Simulation summary

Task: estimate the r²SCAN+rVV10 result for a freestanding polar orthorhombic (Pmn2_1) HfO₂ (101) slab with 6 cation layers (bare slab, face polarity assigned from the unrelaxed cut, indices in the 3.4 × 5.1 × 3.8 Å basis) (remark: not checked against measurements; the film left that phase as it relaxed, and what it became depends on the search).
Answer: effective coordination number in cation layer 1 (counted from the polarization's positive face) 4.9, effective coordination number in cation layer 2 (counted from the polarization's positive face) 6.3, effective coordination number in cation layer 3 (counted from the polarization's positive face) 6.6, effective coordination number in cation layer 4 (counted from the polarization's positive face) 6.6, effective coordination number in cation layer 5 (counted from the polarization's positive face) 6.3 and effective coordination number in cation layer 6 (counted from the polarization's positive face) 4.9

Q: What does r²SCAN+rVV10 give for an unsupported 6-cation-layer ZrO₂ (001) slab cleaved from the monoclinic P21/c phase (+3% equibiaxial strain, adsorbate-free) (remark: not checked against measurements)?
A: The effective coordination number in cation layer 1 (counted from the surface, mean of both faces) is 4.8, the effective coordination number in cation layer 2 (counted from the surface, mean of both faces) is 6.0 and the effective coordination number in cation layer 3 (counted from the surface, mean of both faces) is 6.3.

Q: What does r²SCAN+rVV10 give for an unsupported 8-cation-layer Hf₀.₅Zr₀.₅O₂ (110) slab cleaved from the monoclinic P21/c phase (alternately stacked Hf and Zr planes, NH replacing O at a coverage of 3 per 38 Å² cell on each face) (remark: not checked against measurements)?
A: The effective coordination number in cation layer 1 (counted from the surface, mean of both faces) is 5.25, the effective coordination number in cation layer 2 (counted from the surface, mean of both faces) is 6.6, the effective coordination number in cation layer 3 (counted from the surface, mean of both faces) is 6.8 and the effective coordination number in cation layer 4 (counted from the surface, mean of both faces) is 6.7.